Computed values

r²SCAN predicts that VAl₂O₅ (001) [Cmcm] (t_film = 14.3 Å) has a γ_surf of 1.06 J/m2.

HSE12s predicts that the (100) surface of SrZn2InGa [I4mm] (6.6 Å film) (remark: doubtful: it includes the strain energy of another functional's geometry) has a γ_surf of 0.85 J/m2.

r²SCAN predicts that zinc blende boron phosphide (110) [F4̄3m] (t_film = 4.8 Å) has a γ_surf of 2.14 J/m2.

HSE03 predicts that the (010) surface of TaIr5 [Cmmm] (17.4 Å film) (remark: doubtful: it includes the strain energy of another functional's geometry) has a γ_surf of 2.97 J/m2.

r²SCAN gives KRb₂At₃ (112̄0) [P3̄m1] (t_film = 10.4 Å) a γ_surf of 0.18 J/m2.

GGA-PBEsol gives C49 titanium disilicide (110) [Cmcm] (t_film = 10.2 Å) a γ_surf of 2.12 J/m2.

BLYP predicts that CoRh₂Ir₈ (001) [C2/m] (t_film = 5.8 Å) (remark: doubtful: it includes the strain energy of another functional's geometry) has a γ_surf of 2.25 J/m2.

vdW-DF predicts that Ag₃Y₃Si₂Ge (101̄0) [P6̄2m] (t_film = 18.1 Å) (remark: doubtful: it includes the strain energy of another functional's geometry) has a γ_surf of 1.44 J/m2.

r²SCAN predicts that CrW₄Ta₃ (110) [P4/mmm] (t_film = 11.1 Å) has a γ_surf of 3.12 J/m2.

MACE-MPA-0 (machine-learned potential) predicts that In₂NiPd (110) [Fm3̄m] (t_film = 9.0 Å) has a γ_surf of 0.68 J/m2.

r²SCAN gives the (001) surface of ZrBi [P4/nmm] (6.3 Å film) a γ_surf of 0.19 J/m2.

EAM (force field) predicts that Ni₅Pt₂Co₂ (100) [C2/m] (t_film = 10.2 Å) has a γ_surf of 2.30 J/m2.

r²SCAN gives CuAuRh₂Sc₄ (101̄0) [R3̄m] (t_film = 6.6 Å) a γ_surf of 1.56 J/m2.

HSE gives the (10-11) surface of MgCu6Zn6 [P6/mmm] (11.4 Å film) (remark: doubtful: it includes the strain energy of another functional's geometry) a γ_surf of 1.22 J/m2.

optPBE-vdW gives Al₅NiPt₂Ru₂ (110) [P4/mmm] (t_film = 8.6 Å) (remark: doubtful: it includes the strain energy of another functional's geometry) a γ_surf of 1.64 J/m2.

r²SCAN predicts that Sn₄Pb₂S₃Se₃ (101̄0) [P3̄m1] (t_film = 3.6 Å) has a γ_surf of 0.35 J/m2.

mBEEF predicts that Ga₂In₃As₅ (100) [C2] (t_film = 18.7 Å) (remark: doubtful: it includes the strain energy of another functional's geometry) has a γ_surf of 0.93 J/m2.

GGA-PBEsol gives the (110) surface of MnRh2Al3 [P4/mmm] (8.3 Å film) a γ_surf of 2.07 J/m2.

r²SCAN gives the (101) surface of TaNb4Si3 [I4/mcm] (9.0 Å film) a γ_surf of 2.29 J/m2.

r2SCAN+rVV10 predicts that Ni₆Fe (112̄0) [R3̄] (t_film = 9.8 Å) (remark: doubtful: it includes the strain energy of another functional's geometry) has a γ_surf of 2.97 J/m2.

BEEF-vdW predicts that Y₄SeS₂ (112̄0) [R3̄m] (t_film = 9.6 Å) (remark: doubtful: it includes the strain energy of another functional's geometry) has a γ_surf of 1.05 J/m2.

HSE predicts that the (11-20) surface of V4AuAlC2 [P-6m2] (5.8 Å film) (remark: doubtful: it includes the strain energy of another functional's geometry) has a γ_surf of 2.79 J/m2.

HSE predicts that CuRhCa₃ (100) [Pmmn] (t_film = 12.6 Å) (remark: doubtful: it includes the strain energy of another functional's geometry) has a γ_surf of 0.79 J/m2.

PET-OMat-S (machine-learned potential) predicts that AlIn₄P₃Sb₂ (100) [I4̄m2] (t_film = 6.4 Å) has a γ_surf of 0.52 J/m2.

r²SCAN predicts that the (010) surface of Co2Pt2Cu [Imm2] (3.6 Å film) has a γ_surf of 1.89 J/m2.

HSE predicts that the (110) surface of V2Rh3 [Immm] (8.6 Å film) (remark: doubtful: it includes the strain energy of another functional's geometry) has a γ_surf of 2.37 J/m2.

GGA-PBEsol gives AlGa₂Ca (001) [Pnma] (t_film = 16.7 Å) a γ_surf of 0.95 J/m2.

r²SCAN predicts that Bi₂CuY (100) [P4/nmm] (t_film = 4.5 Å) has a γ_surf of 0.53 J/m2.

HSE predicts that WVTi (100) [P4/nmm] (t_film = 10.8 Å) (remark: doubtful: it includes the strain energy of another functional's geometry) has a γ_surf of 2.61 J/m2.

r²SCAN gives BiAgBaS₃ (100) [P2₁/m] (t_film = 8.2 Å) a γ_surf of 0.48 J/m2.

HSE predicts that Rh₂HfLa (110) [P4/mmm] (t_film = 9.2 Å) (remark: doubtful: it includes the strain energy of another functional's geometry) has a γ_surf of 1.04 J/m2.

PET-OMat-S (machine-learned potential) gives AlIn₂N₃ (101̄0) [P3̄m1] (t_film = 5.4 Å) a γ_surf of 1.53 J/m2.